Calculated properties

bare W(110), reaction Ru(cymene)(chd) → RuC16H20* + H* + H* (in which further bonds part too; Ru(cymene)(chd) = (1,3-cyclohexadiene)(p-cymene)ruthenium), 1.13 nm² cell
functional: RPBE//r2SCAN+rVV10
remark: not checked against measurements; other bonds change too
adsorbed-product state energy with respect to the isolated reactants (with annealing of the surface): -3.36 eV

CH$_3$C(CH$_2$)OH(a) → CH$_3$C(CH)OH(a) + H(a) on the Ru(10$\bar{1}$1) facet
functional: RPBE//rev-vdW-DF2
remark: not checked against measurements
reaction energy E$_{rxn}$, non-interacting separate adsorbates: -0.38 eV

elementary step CH$_3$C(O)CHC(CH$_2$)O* → CH$_3$C(O)CHCCH$_2$* + O* on the Si-terminated (011) surface of PtSi (axes b < a < c)
functional: rev-vdW-DF2
remark: not checked against measurements; the surface itself rearranges
reaction energy E$_{rxn}$, non-interacting separate adsorbates: 0.16 eV

H-covered Ge(001)-2×1, reaction H* + H* → H2(g) (recombinative desorption) with one atom from each of two neighbouring top atoms that aren't dimerised (GeH-H and GeH-H), 2.56 nm² cell
functional: HSE06-D3(BJ)//r2SCAN+rVV10 with a ωB97M-V cluster correction
remark: not checked against measurements
reaction energy ΔE$_r$ to the isolated products: 0.06 eV
pre-desorption reaction energy (to adsorbed products): 0.04 eV
energy required to desorb the gaseous product: 0.02 eV

the reaction SiH3N(CH3)2* → SiH2N(CH3)2* + H* on Mo(110)
functional: RPBE//rev-vdW-DF2
remark: not checked against measurements
reaction energy E$_{rxn}$, non-interacting separate adsorbates: -0.29 eV

a-HfO$_2$ slab with 6.7 surface OH per nm², reaction HfCl4 → HfCl3* + Cl* at a full inhibitor layer of hexanethiol (bound by HexSH + OH* → C6H13S* + H2O; 4.2 per nm²), less one molecule per cell,, 1.19 nm² cell
functional: r2SCAN+rVV10
remark: not checked against measurements; one patch of a glass that a learned potential made
E(adsorbed products) − E(separated reactants): -1.23 eV

formation of cyclo[C(CHCH)CHCHCHCH]* and H* from cyclo[C(CHCH$_2$)CHCHCHCH]* on the Ir(111) facet
functional: RPBE//rev-vdW-DF2
remark: not checked against measurements
reaction energy E$_{rxn}$, non-interacting separate adsorbates: 0.12 eV

CH$_3$CHCHCH$_2$(a) → CH$_2$CHCHCH$_2$(a) + H(a) on the Rh(211) facet
functional: RPBE//rev-vdW-DF2
remark: not checked against measurements
reaction energy E$_{rxn}$, non-interacting separate adsorbates: -0.22 eV

CH$_3$CH(CH$_2$)NC(a) → CH$_3$C(CH$_2$)NC(a) + H(a) on the Ni(111) facet
functional: RPBE//rev-vdW-DF2
remark: not checked against measurements
reaction energy E$_{rxn}$, non-interacting separate adsorbates: 0.01 eV

dissociation of adsorbed AlClI$_2$ into AlI$_2$* and Cl* on Al-terminated θ-CuAl$_2$(001)
functional: rev-vdW-DF2
remark: this method puts whole depositions too far uphill
reaction energy E$_{rxn}$, non-interacting separate adsorbates: -0.01 eV

dissociation of MoO(OH)Br$_2$* into MoO$_2$Br$_2$* and H* on Si-terminated hexagonal MoSi$_2$(10$\bar{1}$1)
functional: rev-vdW-DF2
remark: this method puts whole depositions too far uphill
reaction energy E$_{rxn}$, non-interacting separate adsorbates: -0.70 eV

amorphous Si$_3$N$_4$ surface with 4.3 NH$_2$ nm⁻² and 4.3 NH nm⁻², reaction N-H* + Ru(tmm)(CO)3 → N-Ru(CO)3(tmm·H)* (Ru(tmm)(CO)3 = tricarbonyl(trimethylenemethane)ruthenium) at a full inhibitor layer of butanoic acid (bound by nPrCOOH + NH2* → C4H7O2* + NH3; 4.3 per nm²), 1.16 nm² cell
functional: ωB97M-V//r2SCAN+rVV10
remark: not checked against measurements; its edge-sharing tetrahedra may be unusually reactive; one patch of a glass that a learned potential made; the slab has a lower form
E(adsorbed products) − E(separated reactants): 1.48 eV

bare (111) face of copper, reaction HfCl4 → HfCl3* + Cl* at a full inhibitor layer of butyl(dimethylamino)dimethylsilane (bound by SiMe2(nBu)(NMe2) → SiC8H20N* + ½ H2; 1.3 per nm²), 1.48 nm² cell
functional: rev-vdW-DF2//r2SCAN+rVV10
remark: not checked against measurements
E(adsorbed products) − E(separated reactants): -0.49 eV

Cu$_2$O(100) surface bearing 5.6 bridging OH groups per nm², representing the native oxide of copper, reaction O-H* + MoCp2H2 → O-MoH(C5H5)2* + H2 (MoCp2H2 = bis(cyclopentadienyl)dihydridomolybdenum), 1.43 nm² cell
functional: optB88-vdW//r2SCAN+rVV10
remark: not checked against measurements
overall reaction energy, separated reactants to separated products: -0.41 eV

CO$_2$(ads) → CO(ads) + O(ads) on IrAl(110) with mixed Al/Ir termination
functional: optB88-vdW//rev-vdW-DF2
remark: not checked against measurements
reaction energy E$_{rxn}$, non-interacting separate adsorbates: -1.33 eV

elementary step CNH* → CN* + H* over the silicon-terminated (021) facet of C49-phase TiSi$_2$ (axis convention a < c < b)
functional: r2SCAN+rVV10//rev-vdW-DF2
remark: not checked against measurements
reaction energy E$_{rxn}$, non-interacting separate adsorbates: -0.12 eV